Fe$_2$La$_2$O$_5$S$_2$ (C2/m) by r²SCAN => number of electrons in occupied 2p states per O atom 4.9, O 2p-band center vs. VBM (occupied states) -2.52 eV, number of electrons in occupied 3p states per S atom 4.3, S 3p-band center vs. VBM (occupied states) -2.46 eV
Pd$_4$Ni$_3$Fe$_2$ (C2/m) by r²SCAN => number of electrons in occupied 3d states per Fe atom 6.5, E$_F$-referenced center of mass of the occupied Fe 3d partial DOS -3.58 eV, number of electrons in occupied 3d states per Ni atom 8.8, E$_F$-referenced center of mass of the occupied Ni 3d partial DOS -2.13 eV, number of electrons in occupied 4d states per Pd atom 9.3, E$_F$-referenced center of mass of the occupied Pd 4d partial DOS -3.24 eV
La$_6$GeS$_5$ (C2/m) by r²SCAN+rVV10 => number of electrons in occupied 5d states per La atom 2.0, number of electrons in occupied 4f states per La atom 0.2, E$_F$-referenced center of mass of the occupied La 4f partial DOS -2.38 eV, number of electrons in occupied 4s states per Ge atom 1.3, E$_F$-referenced center of mass of the occupied Ge 4s partial DOS -7.88 eV, number of electrons in occupied 4p states per Ge atom 2.9
YAg2SbSe4 (P2/m) by r²SCAN => number of electrons in occupied 4d states per Ag atom 9.9, Ag 4d-band center vs. VBM (occupied states) -3.90 eV, number of electrons in occupied 4d states per Y atom 1.8, number of electrons in occupied 5s states per Sb atom 1.9, Sb 5s-band center vs. VBM (occupied states) -8.85 eV, number of electrons in occupied 5p states per Sb atom 2.4
C8H4N2O2 (P21/c) by r²SCAN+rVV10 => number of electrons in occupied 2p states per C atom 2.5, C 2p-band center vs. VBM (occupied states) -5.50 eV, number of electrons in occupied 1s states per H atom 0.6, H 1s-band center vs. VBM (occupied states) -6.69 eV, number of electrons in occupied 2p states per O atom 4.0, O 2p-band center vs. VBM (occupied states) -5.82 eV
VCs$_2$TeSe$_2$ (C2/m) by r²SCAN+rVV10 => number of electrons in occupied 5p states per Te atom 4.8, Te 5p-band center vs. VBM (occupied states) -1.51 eV, number of electrons in occupied 4p states per Se atom 4.8, Se 4p-band center vs. VBM (occupied states) -2.45 eV
V2Pt (Fmmm) by r²SCAN => number of electrons in occupied 3d states per V atom 3.9, E$_F$-referenced center of mass of the occupied V 3d partial DOS -1.53 eV, number of electrons in occupied 5d states per Pt atom 8.9, E$_F$-referenced center of mass of the occupied Pt 5d partial DOS -4.25 eV
ZnPt$_3$Ba$_3$ (Cmcm) by r²SCAN => number of electrons in occupied 5p states per Ba atom 6.0, E$_F$-referenced center of mass of the occupied Ba 5p partial DOS -13.96 eV, number of electrons in occupied 5d states per Pt atom 9.4, E$_F$-referenced center of mass of the occupied Pt 5d partial DOS -2.94 eV, number of electrons in occupied 3d states per Zn atom 10, E$_F$-referenced center of mass of the occupied Zn 3d partial DOS -7.44 eV
ScVIr2Sb2 (Pmn21) by r²SCAN => number of electrons in occupied 5s states per Sb atom 1.6, Sb 5s-band center vs. VBM (occupied states) -10.34 eV, number of electrons in occupied 5p states per Sb atom 3.6, Sb 5p-band center vs. VBM (occupied states) -3.90 eV
AmYbSr$_2$O$_6$ (P2$_1$/c) by r²SCAN => number of electrons in occupied 5f states per Am atom 5.8, Am 5f-band center vs. VBM (occupied states) -1.26 eV, number of electrons in occupied 2p states per O atom 4.9, O 2p-band center vs. VBM (occupied states) -2.38 eV
SnZnBa$_2$ (P2$_1$/m) by r²SCAN => number of electrons in occupied 5p states per Ba atom 6.0, E$_F$-referenced center of mass of the occupied Ba 5p partial DOS -14.32 eV, number of electrons in occupied 3d states per Zn atom 10, E$_F$-referenced center of mass of the occupied Zn 3d partial DOS -7.36 eV, number of electrons in occupied 5s states per Sn atom 1.8, E$_F$-referenced center of mass of the occupied Sn 5s partial DOS -6.85 eV
La6Rh4Pd (I-42m) by r²SCAN => number of electrons in occupied 4d states per Pd atom 9.2, E$_F$-referenced center of mass of the occupied Pd 4d partial DOS -3.69 eV